Compound  Symmetry  Method  Result
Cu3Co2Se4  P-42m  r²SCAN  crystal density 6.07 g/cm³; energy above the convex hull of competing phases 84 meV per atom; crystal binding energy relative to isolated atoms 3.67 eV/atom; N(E_F) 0.28 per eV per atom
In2IrO6  P42/mnm  r²SCAN  stabilization energy of the best altermagnetic state over the best non-altermagnetic state -30.2 meV per magnetic atom
La2TbTiO6  Pmmm  r2SCAN+U  ΔE_f -3.57 eV/atom
PtHfTeSe6  P2/m  r2SCAN+rVV10  volume 24.8 Å3/atom
ScVWO7  P213  r²SCAN  crystal density 3.58 g/cm³; energy above the convex hull of competing phases 33 meV per atom; crystal binding energy relative to isolated atoms 6.43 eV/atom
CuZnIn  Imma  r2SCAN+rVV10  total magnetic moment per atom 0.00 Bohr magnetons per atom
AlMo3N5  C2221  r²SCAN  highest magnetic moment on any atom 0.91 μ_B; net magnetization 0.00 T; magnitude of the spin polarisation P at the Fermi energy 0.00 %; energy advantage of parallel spin alignment over the best alternative arrangement -18 meV per magnetic atom
RbN  C2/m  r²SCAN  total magnetic moment per atom 0.00 Bohr magnetons per atom